Relaxed structures from a DFT study of PtAl2 (Fm-3m); fluorite-type structure, under a constant hydrostatic pressure of 8 GPa, in tension along [111]

They can include metastable forms, forms that only their symmetry keeps from distorting, and reference structures, such as a clean host or a free molecule. Many lattices were held, and may come from another functional.

The crystal (PtAl2), relaxed in r2SCAN with its tensile strain held at 1% and its other strains free, under a hydrostatic pressure of 8 GPa:
{"group": "R-3m", "cell": {"a": 4.087, "c": 10.148}, "sites": [["Al", "6c", 0, 0, 0.2486], ["Pt", "3a", 0, 0, 0]]}

The crystal (PtAl2), relaxed in r2SCAN with its tensile strain held at 2.5% and its other strains free, under a hydrostatic pressure of 8 GPa:
{"group": "R-3m", "cell": {"a": 4.063, "c": 10.298}, "sites": [["Al", "6c", 0, 0, 0.2466], ["Pt", "3a", 0, 0, 0]]}

The crystal (PtAl2), relaxed in r2SCAN with its tensile strain held at 5% and its other strains free, under a hydrostatic pressure of 8 GPa:
{"group": "R-3m", "cell": {"a": 4.026, "c": 10.55}, "sites": [["Al", "6c", 0, 0, 0.2437], ["Pt", "3a", 0, 0, 0]]}

The crystal (PtAl2), relaxed in r2SCAN with its tensile strain held at 7.5% and its other strains free, under a hydrostatic pressure of 8 GPa:
{"group": "R-3m", "cell": {"a": 3.99, "c": 10.801}, "sites": [["Al", "6c", 0, 0, 0.2411], ["Pt", "3a", 0, 0, 0]]}

The crystal (PtAl2), relaxed in r2SCAN with its tensile strain held at 10% and its other strains free, under a hydrostatic pressure of 8 GPa:
{"group": "R-3m", "cell": {"a": 3.951, "c": 11.052}, "sites": [["Al", "6c", 0, 0, 0.2387], ["Pt", "3a", 0, 0, 0]]}

The crystal (PtAl2), relaxed in r2SCAN with its tensile strain held at 12.5% and its other strains free, under a hydrostatic pressure of 8 GPa:
{"group": "R-3m", "cell": {"a": 3.911, "c": 11.303}, "sites": [["Al", "6c", 0, 0, 0.2368], ["Pt", "3a", 0, 0, 0]]}

The crystal (PtAl2), relaxed in r2SCAN with its tensile strain held at 15% and its other strains free, under a hydrostatic pressure of 8 GPa:
{"group": "R-3m", "cell": {"a": 3.875, "c": 11.554}, "sites": [["Al", "6c", 0, 0, 0.2355], ["Pt", "3a", 0, 0, 0]]}

The crystal (PtAl2), relaxed in r2SCAN with its tensile strain held at 17.5% and its other strains free, under a hydrostatic pressure of 8 GPa:
{"group": "R-3m", "cell": {"a": 3.843, "c": 11.806}, "sites": [["Al", "6c", 0, 0, 0.2347], ["Pt", "3a", 0, 0, 0]]}

The crystal (PtAl2), relaxed in r2SCAN with its tensile strain held at 20% and its other strains free, under a hydrostatic pressure of 8 GPa:
{"group": "R-3m", "cell": {"a": 3.808, "c": 12.057}, "sites": [["Al", "6c", 0, 0, 0.2339], ["Pt", "3a", 0, 0, 0]]}

The crystal (PtAl2), relaxed in r2SCAN with its tensile strain held at 22.5% and its other strains free, under a hydrostatic pressure of 8 GPa:
{"group": "R-3m", "cell": {"a": 3.782, "c": 12.308}, "sites": [["Al", "6c", 0, 0, 0.234], ["Pt", "3a", 0, 0, 0]]}

The crystal (PtAl2), relaxed in r2SCAN with its tensile strain held at 18.75% and its other strains free, under a hydrostatic pressure of 8 GPa:
{"group": "R-3m", "cell": {"a": 3.825, "c": 11.931}, "sites": [["Al", "6c", 0, 0, 0.2343], ["Pt", "3a", 0, 0, 0]]}

The crystal (PtAl2), relaxed in r2SCAN with its tensile strain held at 25% and its other strains free, under a hydrostatic pressure of 8 GPa:
{"group": "R-3m", "cell": {"a": 3.76, "c": 12.559}, "sites": [["Al", "6c", 0, 0, 0.2344], ["Pt", "3a", 0, 0, 0]]}

The crystal (PtAl2), relaxed in r2SCAN with its tensile strain held at 27.5% and its other strains free, under a hydrostatic pressure of 8 GPa:
{"group": "R-3m", "cell": {"a": 3.741, "c": 12.81}, "sites": [["Al", "6c", 0, 0, 0.2352], ["Pt", "3a", 0, 0, 0]]}

The crystal (PtAl2), relaxed in r2SCAN with its tensile strain held at 30% and its other strains free, under a hydrostatic pressure of 8 GPa:
{"group": "R-3m", "cell": {"a": 3.721, "c": 13.061}, "sites": [["Al", "6c", 0, 0, 0.2358], ["Pt", "3a", 0, 0, 0]]}

The crystal (PtAl2), relaxed in r2SCAN with its tensile strain held at 35% and its other strains free, under a hydrostatic pressure of 8 GPa:
{"group": "R-3m", "cell": {"a": 3.684, "c": 13.564}, "sites": [["Al", "6c", 0, 0, 0.2373], ["Pt", "3a", 0, 0, 0]]}

The crystal (PtAl2), relaxed in r2SCAN with its tensile strain held at 37.5% and its other strains free, under a hydrostatic pressure of 8 GPa:
{"group": "R-3m", "cell": {"a": 3.643, "c": 13.815}, "sites": [["Al", "6c", 0, 0, 0.2368], ["Pt", "3a", 0, 0, 0]]}

The crystal (PtAl2), relaxed in r2SCAN with its tensile strain held at 32.5% and its other strains free, under a hydrostatic pressure of 8 GPa:
{"group": "R-3m", "cell": {"a": 3.703, "c": 13.313}, "sites": [["Al", "6c", 0, 0, 0.2365], ["Pt", "3a", 0, 0, 0]]}

The crystal (PtAl2), relaxed in PBEsol with its tensile strain held at 1% and its other strains free, under a hydrostatic pressure of 8 GPa:
{"group": "R-3m", "cell": {"a": 4.083, "c": 10.139}, "sites": [["Al", "6c", 0, 0, 0.2486], ["Pt", "3a", 0, 0, 0]]}

The crystal (PtAl2), relaxed in PBEsol with its tensile strain held at 2.5% and its other strains free, under a hydrostatic pressure of 8 GPa:
{"group": "R-3m", "cell": {"a": 4.06, "c": 10.29}, "sites": [["Al", "6c", 0, 0, 0.2466], ["Pt", "3a", 0, 0, 0]]}

The crystal (PtAl2), relaxed in PBEsol with its tensile strain held at 5% and its other strains free, under a hydrostatic pressure of 8 GPa:
{"group": "R-3m", "cell": {"a": 4.022, "c": 10.541}, "sites": [["Al", "6c", 0, 0, 0.2436], ["Pt", "3a", 0, 0, 0]]}

The crystal (PtAl2), relaxed in PBEsol with its tensile strain held at 7.5% and its other strains free, under a hydrostatic pressure of 8 GPa:
{"group": "R-3m", "cell": {"a": 3.984, "c": 10.792}, "sites": [["Al", "6c", 0, 0, 0.241], ["Pt", "3a", 0, 0, 0]]}

The crystal (PtAl2), relaxed in PBEsol with its tensile strain held at 10% and its other strains free, under a hydrostatic pressure of 8 GPa:
{"group": "R-3m", "cell": {"a": 3.945, "c": 11.043}, "sites": [["Al", "6c", 0, 0, 0.2386], ["Pt", "3a", 0, 0, 0]]}

The crystal (PtAl2), relaxed in PBEsol with its tensile strain held at 12.5% and its other strains free, under a hydrostatic pressure of 8 GPa:
{"group": "R-3m", "cell": {"a": 3.904, "c": 11.294}, "sites": [["Al", "6c", 0, 0, 0.2365], ["Pt", "3a", 0, 0, 0]]}

The crystal (PtAl2), relaxed in PBEsol with its tensile strain held at 15% and its other strains free, under a hydrostatic pressure of 8 GPa:
{"group": "R-3m", "cell": {"a": 3.868, "c": 11.545}, "sites": [["Al", "6c", 0, 0, 0.2353], ["Pt", "3a", 0, 0, 0]]}

The crystal (PtAl2), relaxed in PBEsol with its tensile strain held at 17.5% and its other strains free, under a hydrostatic pressure of 8 GPa:
{"group": "R-3m", "cell": {"a": 3.833, "c": 11.796}, "sites": [["Al", "6c", 0, 0, 0.2345], ["Pt", "3a", 0, 0, 0]]}

The crystal (PtAl2), relaxed in PBEsol with its tensile strain held at 20% and its other strains free, under a hydrostatic pressure of 8 GPa:
{"group": "R-3m", "cell": {"a": 3.799, "c": 12.047}, "sites": [["Al", "6c", 0, 0, 0.2338], ["Pt", "3a", 0, 0, 0]]}

The crystal (PtAl2), relaxed in PBEsol with its tensile strain held at 22.5% and its other strains free, under a hydrostatic pressure of 8 GPa:
{"group": "R-3m", "cell": {"a": 3.772, "c": 12.298}, "sites": [["Al", "6c", 0, 0, 0.2338], ["Pt", "3a", 0, 0, 0]]}

The crystal (PtAl2), relaxed in PBEsol with its tensile strain held at 25% and its other strains free, under a hydrostatic pressure of 8 GPa:
{"group": "R-3m", "cell": {"a": 3.749, "c": 12.548}, "sites": [["Al", "6c", 0, 0, 0.2341], ["Pt", "3a", 0, 0, 0]]}

The crystal (PtAl2), relaxed in PBEsol with its tensile strain held at 27.5% and its other strains free, under a hydrostatic pressure of 8 GPa:
{"group": "R-3m", "cell": {"a": 3.729, "c": 12.799}, "sites": [["Al", "6c", 0, 0, 0.2348], ["Pt", "3a", 0, 0, 0]]}

The crystal (PtAl2), relaxed in PBEsol with its tensile strain held at 30% and its other strains free, under a hydrostatic pressure of 8 GPa:
{"group": "R-3m", "cell": {"a": 3.708, "c": 13.05}, "sites": [["Al", "6c", 0, 0, 0.2354], ["Pt", "3a", 0, 0, 0]]}

The crystal (PtAl2), relaxed in PBEsol with its tensile strain held at 35% and its other strains free, under a hydrostatic pressure of 8 GPa:
{"group": "R-3m", "cell": {"a": 3.662, "c": 13.552}, "sites": [["Al", "6c", 0, 0, 0.2364], ["Pt", "3a", 0, 0, 0]]}

The crystal (PtAl2), relaxed in PBEsol with its tensile strain held at 33.75% and its other strains free, under a hydrostatic pressure of 8 GPa:
{"group": "R-3m", "cell": {"a": 3.677, "c": 13.427}, "sites": [["Al", "6c", 0, 0, 0.2362], ["Pt", "3a", 0, 0, 0]]}

The crystal (PtAl2), relaxed in PBEsol with its tensile strain held at 32.5% and its other strains free, under a hydrostatic pressure of 8 GPa:
{"group": "R-3m", "cell": {"a": 3.688, "c": 13.301}, "sites": [["Al", "6c", 0, 0, 0.2359], ["Pt", "3a", 0, 0, 0]]}

The crystal (PtAl2), relaxed in RPBE with its tensile strain held at 1% and its other strains free, under a hydrostatic pressure of 8 GPa:
{"group": "R-3m", "cell": {"a": 4.131, "c": 10.26}, "sites": [["Al", "6c", 0, 0, 0.2486], ["Pt", "3a", 0, 0, 0]]}

The crystal (PtAl2), relaxed in RPBE with its tensile strain held at 2.5% and its other strains free, under a hydrostatic pressure of 8 GPa:
{"group": "R-3m", "cell": {"a": 4.108, "c": 10.412}, "sites": [["Al", "6c", 0, 0, 0.2465], ["Pt", "3a", 0, 0, 0]]}

The crystal (PtAl2), relaxed in RPBE with its tensile strain held at 5% and its other strains free, under a hydrostatic pressure of 8 GPa:
{"group": "R-3m", "cell": {"a": 4.07, "c": 10.666}, "sites": [["Al", "6c", 0, 0, 0.2435], ["Pt", "3a", 0, 0, 0]]}

The crystal (PtAl2), relaxed in RPBE with its tensile strain held at 7.5% and its other strains free, under a hydrostatic pressure of 8 GPa:
{"group": "R-3m", "cell": {"a": 4.032, "c": 10.92}, "sites": [["Al", "6c", 0, 0, 0.2409], ["Pt", "3a", 0, 0, 0]]}

The crystal (PtAl2), relaxed in RPBE with its tensile strain held at 10% and its other strains free, under a hydrostatic pressure of 8 GPa:
{"group": "R-3m", "cell": {"a": 3.994, "c": 11.174}, "sites": [["Al", "6c", 0, 0, 0.2385], ["Pt", "3a", 0, 0, 0]]}

The crystal (PtAl2), relaxed in RPBE with its tensile strain held at 12.5% and its other strains free, under a hydrostatic pressure of 8 GPa:
{"group": "R-3m", "cell": {"a": 3.952, "c": 11.428}, "sites": [["Al", "6c", 0, 0, 0.2363], ["Pt", "3a", 0, 0, 0]]}

The crystal (PtAl2), relaxed in RPBE with its tensile strain held at 15% and its other strains free, under a hydrostatic pressure of 8 GPa:
{"group": "R-3m", "cell": {"a": 3.916, "c": 11.682}, "sites": [["Al", "6c", 0, 0, 0.2351], ["Pt", "3a", 0, 0, 0]]}

The crystal (PtAl2), relaxed in RPBE with its tensile strain held at 17.5% and its other strains free, under a hydrostatic pressure of 8 GPa:
{"group": "R-3m", "cell": {"a": 3.881, "c": 11.936}, "sites": [["Al", "6c", 0, 0, 0.2342], ["Pt", "3a", 0, 0, 0]]}

The crystal (PtAl2), relaxed in RPBE with its tensile strain held at 20% and its other strains free, under a hydrostatic pressure of 8 GPa:
{"group": "R-3m", "cell": {"a": 3.846, "c": 12.19}, "sites": [["Al", "6c", 0, 0, 0.2335], ["Pt", "3a", 0, 0, 0]]}

The crystal (PtAl2), relaxed in RPBE with its tensile strain held at 22.5% and its other strains free, under a hydrostatic pressure of 8 GPa:
{"group": "R-3m", "cell": {"a": 3.82, "c": 12.444}, "sites": [["Al", "6c", 0, 0, 0.2336], ["Pt", "3a", 0, 0, 0]]}

The crystal (PtAl2), relaxed in RPBE with its tensile strain held at 25% and its other strains free, under a hydrostatic pressure of 8 GPa:
{"group": "R-3m", "cell": {"a": 3.796, "c": 12.698}, "sites": [["Al", "6c", 0, 0, 0.2339], ["Pt", "3a", 0, 0, 0]]}

The crystal (PtAl2), relaxed in RPBE with its tensile strain held at 27.5% and its other strains free, under a hydrostatic pressure of 8 GPa:
{"group": "R-3m", "cell": {"a": 3.775, "c": 12.952}, "sites": [["Al", "6c", 0, 0, 0.2344], ["Pt", "3a", 0, 0, 0]]}

The crystal (PtAl2), relaxed in RPBE with its tensile strain held at 30% and its other strains free, under a hydrostatic pressure of 8 GPa:
{"group": "R-3m", "cell": {"a": 3.755, "c": 13.205}, "sites": [["Al", "6c", 0, 0, 0.2351], ["Pt", "3a", 0, 0, 0]]}

The crystal (PtAl2), relaxed in RPBE with its tensile strain held at 35% and its other strains free, under a hydrostatic pressure of 8 GPa:
{"group": "R-3m", "cell": {"a": 3.709, "c": 13.713}, "sites": [["Al", "6c", 0, 0, 0.2361], ["Pt", "3a", 0, 0, 0]]}

The crystal (PtAl2), relaxed in RPBE with its tensile strain held at 33.75% and its other strains free, under a hydrostatic pressure of 8 GPa:
{"group": "R-3m", "cell": {"a": 3.726, "c": 13.586}, "sites": [["Al", "6c", 0, 0, 0.2361], ["Pt", "3a", 0, 0, 0]]}

The crystal (PtAl2), relaxed in RPBE with its tensile strain held at 32.5% and its other strains free, under a hydrostatic pressure of 8 GPa:
{"group": "R-3m", "cell": {"a": 3.736, "c": 13.459}, "sites": [["Al", "6c", 0, 0, 0.2357], ["Pt", "3a", 0, 0, 0]]}
